Calculated properties

According to PBEsol+DMFT, a Ru atom occupying an Al lattice site (Ru_Al) in 2H delafossite CuAlO2 (doped with 12.5% ruthenium) has a highest long-lived on-site d-electron moment in the paramagnetic (PM) phase of 0.914 μB and a largest instantaneous d-electron local moment of 1.348 μB.
At the PBEsol+DMFT level, Na2CoF2Cl2 [C2/m] shows a highest long-lived on-site d-electron moment in the paramagnetic (PM) phase of 2.897 μB and a largest instantaneous d-electron local moment of 2.916 μB.
At the PBEsol+DMFT level, a neutral Pd-on-Te antisite defect (Pd_Te) in CrPd5Te [P4/mmm] (supercell size: 28 atoms) (remark: not the ground state) shows a highest long-lived on-site d-electron moment in the paramagnetic (PM) phase of 4.304 μB and a largest instantaneous d-electron local moment of 4.398 μB.
According to PBEsol+DMFT, the (110) surface plane of Zr2TaRh [P4/mmm] (4.6-Å-thick slab) has a highest long-lived on-site d-electron moment in the paramagnetic (PM) phase of 0.042 μB, a largest instantaneous d-electron local moment of 1.249 μB and a quasiparticle mass enhancement of 1.013.
At the PBEsol+DMFT level, a Be atom occupying a Ge lattice site (Be_Ge) (site 2 of 2) in hexagonal FeGe (1 in every 18 substituted) shows a highest long-lived on-site d-electron moment in the paramagnetic (PM) phase of 1.066 μB and a largest instantaneous d-electron local moment of 1.933 μB.
According to PBEsol+DMFT, MnZrS3 [P21/m] has a highest long-lived on-site d-electron moment in the paramagnetic (PM) phase of 4.361 μB and a largest instantaneous d-electron local moment of 4.419 μB.
At the PBEsol+DMFT level, a neutral vacancy on the Cu sublattice (V_Cu) in Ni2CuSb [Fm-3m] (supercell size: 32 atoms) shows a highest long-lived on-site d-electron moment in the paramagnetic (PM) phase of 0.058 μB and a largest instantaneous d-electron local moment of 0.928 μB.
According to PBEsol+DMFT, the (110) surface of Nb5Cr4Fe [P4/mmm] (4.3 Å film) has a highest long-lived on-site d-electron moment in the paramagnetic (PM) phase of 1.427 μB, a largest instantaneous d-electron local moment of 2.501 μB and a quasiparticle mass enhancement of 2.059.
According to PBEsol+DMFT, a Mo atom occupying a vanadium lattice site (Mo_V) in kagome-staircase Ni3V2O8 (1 in every 4 substituted) has a highest long-lived on-site d-electron moment in the paramagnetic (PM) phase of 1.834 μB and a largest instantaneous d-electron local moment of 1.885 μB.
According to PBEsol+DMFT, the (100) surface plane of SrCo2Ga2 [P4/nmm] (10.4-Å-thick slab) has a highest long-lived on-site d-electron moment in the paramagnetic (PM) phase of 0.879 μB, a largest instantaneous d-electron local moment of 1.519 μB and a quasiparticle mass enhancement of 2.019.
At the PBEsol+DMFT level, wolframite-type FeVO4 [P2/c] (remark: not the ground state) shows a highest long-lived on-site d-electron moment in the paramagnetic (PM) phase of 4.563 μB and a largest instantaneous d-electron local moment of 4.610 μB.
At the PBEsol+DMFT level, a neutral Co-on-Ti antisite defect (Co_Ti) in ScTi2Co3 [P4/mmm] (supercell size: 24 atoms) shows a highest long-lived on-site d-electron moment in the paramagnetic (PM) phase of 1.186 μB and a largest instantaneous d-electron local moment of 1.687 μB.
According to PBEsol+DMFT, an Ir atom occupying a Co lattice site (Ir_Co) (site 1 of 3) in Rh2Co5 [R-3m] (doped with 20% iridium) has a highest long-lived on-site d-electron moment in the paramagnetic (PM) phase of 0.867 μB and a largest instantaneous d-electron local moment of 1.676 μB.
According to PBEsol+DMFT, a Ta atom occupying a Nb lattice site (Ta_Nb) in Hf2NbSb [P4/mmm] (doped with 25% tantalum) has a highest long-lived on-site d-electron moment in the paramagnetic (PM) phase of 0.096 μB and a largest instantaneous d-electron local moment of 1.699 μB.
According to PBEsol+DMFT, YNi2In [P63/mmc] has a highest long-lived on-site d-electron moment in the paramagnetic (PM) phase of 0.059 μB and a largest instantaneous d-electron local moment of 0.982 μB.
At the PBEsol+DMFT level, Ba3Cu2O5 [Immm] shows a highest long-lived on-site d-electron moment in the paramagnetic (PM) phase of 0.160 μB, a largest instantaneous d-electron local moment of 0.706 μB and a quasiparticle mass enhancement of 1.428.
According to PBEsol+DMFT, Ti8CN4 [R-3m] has a highest long-lived on-site d-electron moment in the paramagnetic (PM) phase of 0.133 μB and a largest instantaneous d-electron local moment of 1.558 μB.
According to PBEsol+DMFT, NiPd2Tl [P4/mmm] has a highest long-lived on-site d-electron moment in the paramagnetic (PM) phase of 0.784 μB, a largest instantaneous d-electron local moment of 1.048 μB and a quasiparticle mass enhancement of 6.058.
According to PBEsol+DMFT, a Pt atom occupying a Ni lattice site (Pt_Ni) in NiFe [P63/mmc] (1 in every 18 substituted) has a highest long-lived on-site d-electron moment in the paramagnetic (PM) phase of 1.897 μB and a largest instantaneous d-electron local moment of 2.421 μB.
At the PBEsol+DMFT level, a Bi atom occupying a Ni lattice site (Bi_Ni) in La2NiPtO6 [C2/m] (1 in every 4 substituted) (remark: not the ground state) shows a highest long-lived on-site d-electron moment in the paramagnetic (PM) phase of 1.815 μB and a largest instantaneous d-electron local moment of 1.877 μB.
According to PBEsol+DMFT, BaCaCuBiO5 [P4mm] has a highest long-lived on-site d-electron moment in the paramagnetic (PM) phase of 0.039 μB and a largest instantaneous d-electron local moment of 0.421 μB.
At the PBEsol+DMFT level, a film with its surfaces parallel to the (110) planes of Mn2CoZn (approx. thickness 8 Å, Mg instead of the outermost Zn) shows a highest long-lived on-site d-electron moment in the paramagnetic (PM) phase of 3.577 μB and a largest instantaneous d-electron local moment of 3.712 μB.
According to PBEsol+DMFT, a Ni atom occupying a Fe lattice site (Ni_Fe) (site 2 of 2) in Fe2CoPt3 [P4/mmm] (doped with 25% nickel) has a highest long-lived on-site d-electron moment in the paramagnetic (PM) phase of 2.694 μB and a largest instantaneous d-electron local moment of 2.899 μB.
According to PBEsol+DMFT, Co2Ni2Cu3 [C2/m] has a highest long-lived on-site d-electron moment in the paramagnetic (PM) phase of 0.904 μB, a largest instantaneous d-electron local moment of 1.624 μB and a quasiparticle mass enhancement of 2.306.